Simulation summary

The reaction SiH3(NiPr2) → SiH3* + NiPr2* (dissociative adsorption) on clean (110) surface of Mo (1.12 nm² simulation cell) was studied in r²SCAN+rVV10, where its Si-N distance at the transition state (a bond that the reaction breaks) equals 2.53 Å and its lower bound on the transition state's imaginary frequency equals 144 cm-1.
Within r²SCAN+rVV10, the reaction SiMe2(nBu)(NMe2) → SiMe2(nBu)* + NMe2* (SiMe2(nBu)(NMe2) = butyl(dimethylamino)dimethylsilane) on Cu(111) (clean surface) (1.48 nm² periodic slab model) is found to have a Si-N distance at the transition state (a bond that the reaction breaks) of 2.47 Å and a lower bound on the transition state's imaginary frequency of 196 cm-1.
The reaction SiH4(g) → SiH3* + H* (dissociative adsorption; SiH3 goes to the N atom and H to the Al atom) at two bonded surface atoms (bare Al and bare N) on clean AlN(10-10) (1.23 nm² cell) was studied in r²SCAN+rVV10, where its Si-N distance at the transition state (a bond that the reaction forms) equals 2.54 Å, its H-Al distance at the transition state (a bond that the reaction forms) equals 1.82 Å, its Si-H distance at the transition state (a bond that the reaction breaks) equals 1.56 Å and its lower bound on the transition state's imaginary frequency equals 80 cm-1.
The reaction SiMe2(NMe2)2 → SiMe2(NMe2)* + NMe2* (SiMe2(NMe2)2 = bis(dimethylamino)dimethylsilane) on Pt(111) (clean surface) (1.07 nm² periodic slab model) was studied in r²SCAN+rVV10 (remark: its electronic state is in doubt), where its Si-N distance at the transition state (a bond that the reaction breaks) equals 2.31 Å and its lower bound on the transition state's imaginary frequency equals 115 cm-1.
Within r²SCAN+rVV10, the reaction Si-H* + SiMe3(NMe2) → Si-NMe2* + SiHMe3 (SiMe3(NMe2) = (dimethylamino)trimethylsilane) on Si(100)-(2×1):H with one H per dimer atom (1.18 nm² periodic slab model) is found to have a Si-N distance at the transition state (a bond that the reaction forms) of 1.93 Å, a Si-H distance at the transition state (a bond that the reaction forms) of 1.77 Å, a Si-H distance at the transition state (a bond that the reaction breaks) of 1.72 Å and a lower bound on the transition state's imaginary frequency of 101 cm-1.